Calculated properties

## orthorhombic Ge1 In2 P4 Sn1 [Fmm2], (001) biaxial strain, ε = +3%
HSE results
density of states N(E) averaged over approximately E_F ± 0.2 eV: 0.064 states/eV per atom

## monoclinic Al2 Nb1 Ta2 W3 [Pm]
HSE results
density of states N(E) averaged over approximately E_F ± 0.2 eV: 0.679 states/eV per atom